r²SCAN predicts that InAl3PAs3(11-20) surface (R3m) (6.1 Å film) has a specific surface energy of 0.9 J m-2. AM05 predicts that Rh6Zn5B(001) surface (Immm) (18.4 Å film) (remark: doubtful: it includes the strain energy of another functional's geometry) has a specific surface energy of 2.1 J m-2. r²SCAN+SOC gives CsRbTlSb(010) surface (Imm2) (9.3 Å film) (remark: doubtful: it includes the strain energy of another functional's geometry) a specific surface energy of 0.3 J m-2. vdW-DF2 gives La4Ir2Rh(001) surface (C2/m) (12.6 Å film) (remark: doubtful: it includes the strain energy of another functional's geometry) a specific surface energy of 0.8 J m-2. HSE predicts that the (10-10) surface of ScRuSi (P-62m) (17.8 Å film) (remark: doubtful: it includes the strain energy of another functional's geometry) has a specific surface energy of 2.4 J m-2. GGA-PBEsol predicts that Pd5Ag(010) surface (Cmmm) (5.9 Å film) has a specific surface energy of 1.9 J m-2. r²SCAN gives RuIrPd(11-20) surface (P3m1) (5.4 Å film) a specific surface energy of 2.7 J m-2. LDA gives IrRh2Ni2Al5(11-20) surface (R3m) (8.3 Å film) (remark: doubtful: it includes the strain energy of another functional's geometry) a specific surface energy of 2.1 J m-2. GGA-PBEsol gives Nb4W3(010) surface (Cm) (6.4 Å film) a specific surface energy of 3.5 J m-2. r²SCAN predicts that BaSr2FeO5(010) surface (Immm) (11.7 Å film) has a specific surface energy of 1.1 J m-2. GGA-PBEsol predicts that the (110) surface of SrSb2 (P21/m) (6.4 Å film) has a specific surface energy of 0.6 J m-2. GGA-PBEsol predicts that BaTiO3(010) surface (C2/c) (10.8 Å film) has a specific surface energy of 0.6 J m-2. r²SCAN+rVV10 predicts that Ni2Cu(001) surface (I4_1/amd) (10.5 Å film) (remark: doubtful: it includes the strain energy of another functional's geometry) has a specific surface energy of 2.4 J m-2. GGA-PBEsol predicts that Ag5Cu(010) surface (Amm2) (5.6 Å film) has a specific surface energy of 1.2 J m-2. SevenNet-l3i5 (machine-learned potential) gives ZrIrAs(100) surface (Imm2) (6.2 Å film) a specific surface energy of 1.7 J m-2. GGA-PBEsol gives the (10-10) surface of MnHfSb2 (P-3m1) (10.3 Å film) a specific surface energy of 1.1 J m-2. MACE-MPA-0 (machine-learned potential) predicts that Ni6SiS2(100) surface (I4mm) (3.5 Å film) has a specific surface energy of 1.3 J m-2. HSE predicts that NbW6Mo5(001) surface (Immm) (13.4 Å film) (remark: doubtful: it includes the strain energy of another functional's geometry) has a specific surface energy of 3.5 J m-2. GGA-PBEsol predicts that Pd3Ge4(11-20) surface (R-3m) (3.9 Å film) has a specific surface energy of 1.0 J m-2. r²SCAN gives the (001) surface of MgLa3Al (Cmcm) (8.2 Å film) a specific surface energy of 0.8 J m-2. HSE predicts that TiW4(110) surface (I4/m) (10.0 Å film) (remark: doubtful: it includes the strain energy of another functional's geometry) has a specific surface energy of 4.1 J m-2. MS1 gives the (001) surface of low-temperature orthorhombic NaCN (Pmmn) (4.9 Å film) (remark: doubtful: it includes the strain energy of another functional's geometry) a specific surface energy of 0.4 J m-2. LDA gives Be2Hf(11-20) surface (P6/mmm) (11.3 Å film) (remark: doubtful: it includes the strain energy of another functional's geometry) a specific surface energy of 2.8 J m-2. r²SCAN gives BaAg2SnS2Se2(100) surface (C2) (12.3 Å film) a specific surface energy of 0.3 J m-2.